Compound  System  Functional  Remark  Highest harmonic wavenumber of H [cm-1]  Bader charge of H [e]
oxygen vacancy containing a single hydrogen atom, amorphous InGaZnO4, 270 K/ps cooling  total charge -1, r(Ga–H) = 1.58 Å, r(H···O) = 2.64 Å to the nearest O  DFT (r2SCAN)  a learned potential made the glass; this method's wavenumbers just missed their lab check  1828  -0.45